At the rev-vdW-DF2 level, Sn2HfBr8 [C2/m, no. 12] shows a calculated density of 4.716 g/cm³, an average distance from each atom to its closest neighbor of 2.664 angstrom, an a-axis lattice constant of 12.64 angstrom, a lattice parameter b of 9.517 angstrom, a unit-cell edge length c of 6.526 angstrom and an angle between the a and c axes of the conventional cell of 108.9 °.

According to GGA-PBEsol, Ba4Au2BiP [Pmmm] has a modulus of rigidity (Hill average) of 21.28 GPa, a Hill Young's modulus E_H of 54.03 GPa, a ν_VRH of 0.269, a longitudinal sound velocity v_l (polycrystalline) of 2.938 km s⁻¹, a polycrystalline shear wave velocity of 1.651 km s⁻¹ and an elastic-constant Debye temperature T_D of 173.3 K.

At the LDA level, MnO3Cl [Cmc21] (at 2 GPa) shows a volume per atom of 13.5 Å³/atom.

According to r2SCAN+rVV10, chromium sulfide bromide (CrSBr) [Pmmn, no. 59] has a volume per atom of 22.1 Å³/atom.

At the PBEsol+SOC level, CrCo7 [P4/mmm, no. 123] (remark: doubtful) shows a density of states N(E) averaged over approximately E_F ± 0.2 eV of 1.232 states/eV per atom, a largest atomic spin magnetic moment of 1.677 μB and a magnitude of the largest atomic orbital magnetic moment of 0.072 μB.

According to MS0, Zr2PdMn3Al2 [P3m1] (no spin) has a density of states N(E) averaged over approximately E_F ± 0.2 eV of 0.791 states/eV per atom.

According to HSE, CsTl2TaSe4 [I-42m, no. 121] (remark: doubtful: it includes the strain energy of another functional's geometry) has an E_form of -0.88 eV per atom.

At the HSE level, Y3Tl [Pm-3m] shows a volume per atom of 29.1 Å³/atom.